Calculated properties

Formula, Symmetry, Case, Method, Remark, Result
WCl5 adsorbed on F-terminated Si(100)-(2×1) with one F per dimer atom, -, "not dissociated, surface concentration 0.85E14 cm-2", r2SCAN+rVV10, -, "min. d(W–F), adsorbate W to surface F 2.32 Å; largest W-Cl bond length change, adsorbed minus free molecule 0.098 Å"
YWC2, "Pnma, no. 62", "r2SCAN-relaxed structure, b < a < c", r2SCAN + spin-orbit coupling, -, "a-axis ρ₀λ figure of merit in the constant-mean-free-path approximation 35.5 ×10⁻¹⁶ Ω m²; ρ₀λ product along b (constant mean free path approximation) 17.2 ×10⁻¹⁶ Ω m²; (ρ₀λ)_c, constant mean free path 22.1 ×10⁻¹⁶ Ω m²; resistivity-mean free path product ρλ in the constant-λ approximation (from the orientationally averaged conductivity) 22.8 ×10⁻¹⁶ Ω m²"
gaseous GaMe2(nBu), -, name: butyldimethylgallium, r2SCAN-D4//ωB97X-D3(BJ), this method's mean absolute error is over its lab check's limit, IP_vert 8.53 eV
the gas-phase dissociative ionization e⁻ + Mg(NCO)2 → Mg(NCO) + NCO⁺ + 2 e⁻, -, -, PBE0-D3(BJ)//ωB97X-D3(BJ), not checked against measurements, thermodynamic threshold (T = 0 K) 16.31 eV
clean RuAl(110) slab, -, "Si atom (bonded to H and 3 N) of intact adsorbed SiH(NMe2)3, θ = 1.00 nm⁻²", RPBE ΔSCF on r2SCAN+rVV10 geometries, "its lab check passed, but had no case like this; at best metastable, as a reacted form is lower; the hole is probably overscreened in this small cell", "EB(Si 2p3/2) (EF = 0, calibrated to one experimental line) 101.89 eV"
bare Ir(111), -, "C atom (bonded to H, 2 C and Ru; one of 6 alike) of intact adsorbed RuCp2, coverage 0.98 per nm²", r2SCAN ΔSCF on r2SCAN+rVV10 geometries, "its lab check passed, but had no case like this; partly dissociated, with a bond stretched by over 18%; at best metastable, as a reacted form is lower", "EB(C 1s) (EF = 0, calibrated to one experimental line) 284.32 eV"
[AuBr(H2O)3]2+ in water, -, "square planar, S = 0", B3LYP-D4/C-PCM with 12 explicit outer waters, -, average gold–bromine bond length 2.427 Å; average gold–water bond length 2.022 Å; number of H-bonds donated by the solute to the outer waters 6; H-bond count with outer waters (solute as acceptor) 0.00
am-HfO2 with a surface F concentration of 6.7 at./nm², -, "surface Hf atom (bonded to 6 O, and to O of the adsorbate; 3.8 Å below the adsorbate-free surface's top heavy atom) beside reacted MoO2Cl2 (split into ClMoO2 (on Hf and O) and Cl (on Hf)), θ = 0.84 nm⁻²", PBEsol ΔSCF on r2SCAN+rVV10 geometries, "its lab check passed, but had no case like this; one small patch, and a learned potential made the glass; the surface is metastable, as it has a lower form; other products may be lower; less sure for a transition metal in a compound", Hf 4f7/2 relative binding energy (substrate line set to zero) 0.21 eV
gas-phase dissociative attachment (e + InCl2(NC4H8) → NC4H8⁻ + InCl2), -, ligand: pyrrolidino, ωB97M-V//ωB97X-D3(BJ), not checked against measurements, thermodynamic threshold (T = 0 K) 1.82 eV
NH(ads) on Rh(111), -, periodic surface cell of 1.01 square nanometres, r2SCAN+rVV10//rev-vdW-DF2, the slab's lower magnetic state isn't used, "mean formation energy per adsorbate at 15.9 per nm², against NH3(g) and H2(g) 0.84 eV"
wurtzite cadmium sulfide, -, substitutional zirconium impurity at the cadmium site, r2SCAN+rVV10 with HSE06 band edges + a polaron self-interaction correction, -, "ZPL position for hole capture by a center of charge +1 1.78 eV; relaxation energy E_rel (hole capture, initial charge +1) 0.37 eV; average vibrational quantum for hole capture by a center of charge +1 37 meV; S (Huang–Rhys, lower bound) for h⁺ capture at q = +1 10.2; ΔEb (classical, nonradiative hole capture, q = +1) 1.31 eV; emission FWHM at room temperature for hole capture in charge state +1 0.35 eV"
H segregated to the coincidence interface between Ru(0001) and O-terminated alpha-quartz SiO2(0001), -, "one solute atom per 0.82 nm², with SiO2 strained -0.9% and -0.9% to fit a 13:4 surface-cell match at 13.9° rotation", DFT (r2SCAN), "this method missed its lab check; an idealized interface, with no sites tried inside the SiO2; the fracture surfaces are metastable; the bare oxygen-rich face may have a lower form", "Δ(2γ_int) per solute atom in the Rice-Wang model, solute on the Ru fracture surface (negative = embrittling) -0.27 eV; ΔW_sep per unit area, solute staying with the Ru slab on separation -0.05 J/m^2"